Simulation summary

(110)-oriented CoZr4 surface [#72], slab thickness = 10.9 Å
functional: HSE06
density of states within about 0.2 eV of the Fermi energy: 0.692 states/eV per atom

Sc3Ir2Zn [P4/mmm], (101) surface, 6.1 Å film
functional: v2-sregTM
work function Φ: 3.63 eV

K2O3Pb [#36], P_O (next to 2 Pb), 1 out of 18
functional: LDA
remark: doubtful: it includes the strain energy of another functional's geometry
substitutional energy: 5.01 eV

Ca2In8Sn [#65], Sc_Ca, 1 out of 6
functional: r²SCAN
cell length a: 6.519 angstrom
b-axis lattice constant: 6.524 angstrom
c-axis lattice parameter: 13.77 angstrom
mean dopant–neighbour distance over the 12 closest atoms: 3.235 angstrom
relative change in volume per atom: -1.821 %

W3MoGe4Si4 [P4mm]
functional: optB88-vdW
density of states within about 0.4 eV of the Fermi energy: 0.197 states/eV per atom

Ti2NiAu [P4mm], Pd substituting for Ni, 1 in 8
functional: HSEsol
density of states within about 0.4 eV of the Fermi energy: 0.494 states/eV per atom

Zr6BI12 [R-3], neutral Zr-on-I antisite (3-fold site), 38-atom cell, from the pure elements
functional: PET-OMAD-S (machine-learned potential)
formation energy E_f: 3.92 eV

Ruddlesden-Popper Ba2SnO4 [I4/mmm]
functional: TM
theoretical widest DOS gap near the Fermi level EF: 3.005 eV
theoretical highest occupied to lowest unoccupied eigenvalue gap: 3.005 eV

ordered Zn0.5Cd1.5As2O7 [#1]
functional: PBEsol
V/N: 13.3 Å3/atom

Hf2NbS8Sn [#10], two-dimensional structure, 1 ML
functional: rVV10
theoretical band gap: 0.00 eV

MnScSi [#129]
functional: PBEsol
V/N: 15.5 Å3/atom

CSY2 [#166], neutral Va_Y, 28 atoms/cell
functional: r²SCAN
mean outward displacement of first-shell atoms from the defect site: 0.141 angstrom
maximum displacement of a host atom from its unrelaxed position: 0.229 angstrom

CoPTa4 [#124]
functional: PBEsol+DMFT
long-time d-shell moment in the paramagnet (maximum over sites): 0.072 μ_B
largest instantaneous d-shell moment m_inst: 1.447 μ_B

CrMnO6Ti [#149]
functional: MS2
remark: not the ground state; doubtful: so small a gap may close between the k-points
theoretical band gap: 0.04 eV

AgMg2Sr, slab cut parallel to the (001) plane, thickness ≈ 13 Å, Li substituted for the outermost Mg
functional: r²SCAN
remark: doubtful
density of states within about 0.2 eV of the Fermi energy: 0.587 states/eV per atom

Cu2O4PdPt [#10]
functional: PET-MAD-S 1.6 (machine-learned potential)
V/N: 11.2 Å3/atom